r²SCAN ΔSCF gives an O atom (neighbours In at 2.07 Å (which has 5 O), Zn at 2.08 Å (4 O), In at 2.12 Å (5 O); 2.0 Å from the defect) at an O vacancy holding one H (charge -1; as H on metal; the missing O was bonded to 3 In and 1 Zn; nearest metals Zn at 1.5 Å, Zn at 1.7 Å, Zn at 1.8 Å, Zn at 2.4 Å and Zn at 3.2 Å) in amorphous InGaZnO4 (a-InGaZnO4) (remark: not checked against measurements; a learned potential made the glass; metals trap two of the electrons, and in HSE06 such forms are almost never as stable as charge +1; includes a lasting rearrangement of the glass; without the cell's charged background, about 0.2 eV higher per unit of positive charge) a ΔE_B(O 1s) with respect to the pristine-film O average of -1.22 eV.